Task: estimate the r2SCAN result for an O atom (bonded to 1 In, 1 Ga and 2 Zn; 3.85 Å from the defect) at interstitial H (charge -1; as H on metal; nearest metals Zn at 1.7 Å, Zn at 1.9 Å, In at 2.2 Å, Ga at 2.7 Å and Ga at 3.1 Å) in amorphous InGaZnO4 (cooled at 3 K/ps) (remark: such values missed their lab check; a learned potential made the glass; usually not the lowest form at this charge; includes a lasting rearrangement of the glass).
Answer: ¹⁷O quadrupolar coupling constant C_Q 2.57 MHz and asymmetry parameter of the nuclear quadrupole interaction 0.51